First-principles data

## NH4ScAs2O7 in P2_1/c, monoclinic, Mg substituting for Sc (MgSc)
r2SCAN with HSE06 band edges results
remark: further charges may be stable; The perfect crystal gains by a distortion that a defect or a carrier set off in another calculation, so it is probably unstable at 0 K, and these numbers are for the undistorted form
(0/-) charge transition level above the VBM: 1.72 eV
(0/-) charge transition level below the CBM: 4.17 eV

## MgSiAsP in Cc, monoclinic, vacant As site (VAs)
DFT-HSE06 results
(0/-) charge transition level above the VBM: 1.16 eV
(0/-) charge transition level below the CBM: 0.70 eV

## Hf2ON2 in P1, triclinic, N self-interstitial (N_i)
r2SCAN with HSE06 band edges results
remark: further charges may be stable
(3+/+) charge transition level above the VBM: 1.05 eV
(3+/+) charge transition level below the CBM: 2.12 eV
(+/0) charge transition level above the VBM: 1.53 eV
(+/0) charge transition level below the CBM: 1.64 eV
(0/-) charge transition level above the VBM: 1.55 eV
(0/-) charge transition level below the CBM: 1.62 eV

## Zn4TeSe3 in P-43m, cubic, F substituting for Se (FSe)
r2SCAN+rVV10 with HSE06 band edges results
(+/-) charge transition level above the VBM: 1.46 eV
(+/-) charge transition level below the CBM: 0.67 eV